the gas-phase reaction BiMe2(SiH3) → BiMe2 + SiH3 was studied in PBE0-D3(BJ), where its interatomic distance from bismuth to the silicon atom of the leaving ligand in the reactant equals 2.654 Å, its summed Wiberg-Mayer bond order to the departing ligand equals 0.99, its relaxed force constant of the dissociating bond equals 124 N/m, its Bader fragment charge of the leaving ligand before dissociation equals -0.06 e and its electronic dissociation energy to frozen fragments equals 236 kJ mol⁻¹.